{"formula": "TiFe2In", "sg": "Fm-3m", "xc": "DFT-PBEsol", "net magnetization [Bohr magnetons per atom]": 0.23}
{"formula": "LiAg2Sc3O6", "sg": "C2/m", "xc": "DFT-PBEsol", "G_H [GPa]": 35.30, "Hill-averaged Young's modulus [GPa]": 96.87, "Poisson's ratio (Voigt–Reuss–Hill average)": 0.372, "polycrystalline P-wave velocity [km/s]": 6.053, "polycrystalline shear wave velocity [km/s]": 2.732}